Compound, Space group, System, experiment, Theory, Remark, Calculated energy band gap [eV]
Ag3CuAl6, P-3m1, -, -, hybrid DFT (HSE06), -, 0.0
K3ZnF6, P-1, -, -, r²SCAN+D3(BJ), "doubtful: a missing or small moment may come from starting with too little spin, or none", 0.0
OsRuSe4, P2_1/c, -, -, DFT (r2SCAN), -, 0.2
KClF2, R-3m, -, -, DFT (PBEsol), -, 3.2
Li2CaO2, P-3m1, -, -, HLE16, -, 5.5
ZnAlBiTe, R3m, keeping the ZnAlSbTe lattice, -, LC-ωPBE, -, 5.5
L12 MnNi3, Pm-3m, "uniaxial strain ∥ [110]: +2%, transverse dimensions constant", "unstrained MnNi3 (ordered fcc, Pm-3m): band gap = 0 eV (metallic, no gap)", hybrid DFT (HSE06), -, 0.0
HfTaNbC3, P3m1, -, -, HSEsol+SOC, -, 0.0
In3GaSe3S, Cm, at p = 4 GPa, -, mTASK, -, 1.8
Ni5Al3, Im-3m, -, -, r²SCAN+rVV10, -, 0.0
Mg2ZrS4, C2/m, -, -, WC, -, 1.2
ordered Ga0.5Al0.5As, R3m, -, -, SCAN+rVV10, -, 1.3
ZrTi3Ta4Si4, Amm2, -, -, optB86b-vdW, -, 0.0
Mo4B2SnGe, P-6m2, -, -, DFT-LDA, -, 0.0
SrRhGa, P4/nmm, -, -, DFT (r2SCAN), -, 0.0
Si6CSn2Ge3, C2, -, -, N12, -, 0.0